## Co2Mn3O8 [Pmn21], transition: Curie
HSE06 fit to orders results
mean-field Curie temperature from HSE06 energy mapping: 207 K
paramagnetic Curie temperature θ_p by energy-mapping analysis with HSE06: -175 K
magnon bandwidth W from a fit to HSE06 energies of magnetic configurations: 46 meV
spin-wave stiffness D from HSE06 energy mapping: 154 meV Å²